- tetragonal Au2BiCa2 (P4/mbm): r2SCAN+rVV10 luminous transmittance of a 10 nm thick film 38 %
- orthorhombic CuGe6La2 (Amm2): r²SCAN luminous transmittance of a 10 nm thick film 25 %
- tetragonal CaFSbTe2 (P4/nmm): r2SCAN+rVV10 luminous transmittance of a 10 nm thick film 41 %
- orthorhombic As2BaCu (Fmm2): r²SCAN luminous transmittance of a 10 nm thick film 51 %
- monoclinic C2SeY2 (C2/c): r²SCAN luminous transmittance of a 10 nm thick film 57 %
- tetragonal AsLaS (I4/mmm): r²SCAN luminous transmittance of a 10 nm thick film 64 %
- monoclinic BrCuI (P2_1/c): r2SCAN+U+rVV10 luminous transmittance of a 10 nm thick film 75 %
- tetragonal AsBrPt (P4_2/mmc): r2SCAN+rVV10 luminous transmittance of a 10 nm thick film 39 %
- tetragonal BaNNi (P4/mmm): r²SCAN luminous transmittance of a 10 nm thick film 56 %
- tetragonal BiLaS (I4/mmm): r2SCAN+rVV10 luminous transmittance of a 10 nm thick film 46 %
- monoclinic As2Ba4Bi5 (P2/m): r2SCAN+rVV10 luminous transmittance of a 10 nm thick film 39 %
- orthorhombic SScSe2 (Cmcm): r2SCAN+rVV10 luminous transmittance of a 10 nm thick film 45 %
- rhombohedral BiCY2 (R-3m): r²SCAN luminous transmittance of a 10 nm thick film 31 %
- tetragonal AsSeY (I4/mmm): r²SCAN luminous transmittance of a 10 nm thick film 59 %
- orthorhombic AlCa2Si2 (Immm): r²SCAN luminous transmittance of a 10 nm thick film 30 %
- tetragonal As2La (I4_1/amd): r²SCAN luminous transmittance of a 10 nm thick film 33 %
- hexagonal Ca2CuGe3 (P6/mmm): r²SCAN luminous transmittance of a 10 nm thick film 36 %
- orthorhombic Cl6NaO2Re2 (Immm): r2SCAN+rVV10 luminous transmittance of a 10 nm thick film 77 %
- tetragonal BiCaF2Sr (I4mm): r²SCAN luminous transmittance of a 10 nm thick film 82 %
- trigonal BaGa2Pd2Sr (P-3m1): r²SCAN luminous transmittance of a 10 nm thick film 45 %
- tetragonal BiO2Tb2 (I4/mmm): r²SCAN luminous transmittance of a 10 nm thick film 84 %
- orthorhombic IrSi3Sr2 (Fmmm): r²SCAN luminous transmittance of a 10 nm thick film 47 %
- hexagonal GeInN2Sc4 (P-6m2): r²SCAN luminous transmittance of a 10 nm thick film 33 %
- SrAg2Sb2 (P4/nmm): r2SCAN+rVV10 luminous transmittance of a 10 nm thick film 40 %